Calculations on bis(ethylcyclopentadienyl)ruthenium adsorbed on amorphous HfO2 with 6.7 F per nm² (1.19 nm² cell) with rev-vdW-DF2//r²SCAN+rVV10 (remark: not checked against measurements; crowded by its periodic images; one patch of a glass that a learned potential made; the slab has a lower form) yield a molecular E_ads, negative for exothermic adsorption of -1.12 eV.

With optB88-vdW//r²SCAN+rVV10, we obtain for MoO2Br2 adsorbed on a full inhibitor layer of (dimethylamino)trimethylsilane (bound by SiMe3(NMe2) → SiC5H14N* + ½ H2; 2.0 per nm²) on bare W(110) (1.48 nm² cell) (remark: not checked against measurements) a molecular E_ads, negative for exothermic adsorption of -3.98 eV.

Calculations on GaCl3 adsorbed on a full inhibitor layer of (dimethylamino)trimethylsilane (bound by SiMe3(NMe2) + H* → SiC3H9* + C2H7N; 2.8 per nm²) on amorphous SiO2 with 4.1×10¹⁴ OH/cm² (simulation cell cross-section 1.45 nm²) with ωB97M-V//r²SCAN+rVV10 (remark: not checked against measurements; one patch of a glass that a learned potential made; the slab has a lower form) yield a molecular E_ads, negative for exothermic adsorption of -0.68 eV.

With r²SCAN+rVV10, we obtain for H2 adsorbed on TiN(111) with the next layer's N sites all occupied by O, H on one in three O, and the product of MoOF4 reacting at O-H* to give O-MoOF3* and HF (simulation cell cross-section 0.93 nm²) (remark: not checked against measurements) a molecular E_ads, negative for exothermic adsorption of -0.10 eV.